{"formula": "Mg₄Co₇As₆", "sg": "#229", "xc": "r²SCAN", "occupation n_3d per Co atom": 8.0, "occupied Co 3d band centre relative to EF [eV]": -1.82, "occupation n_4s per As atom": 1.7, "occupied As 4s band centre relative to EF [eV]": -12.07, "occupation n_4p per As atom": 4.0, "occupied As 4p band centre relative to EF [eV]": -4.55}
{"formula": "LaFeCoB2", "sg": "I-4m2", "xc": "r²SCAN", "occupation n_3d per Co atom": 7.8, "occupied Co 3d band centre relative to EF [eV]": -2.09, "occupation n_2p per B atom": 2.5, "occupied B 2p band centre relative to EF [eV]": -3.06}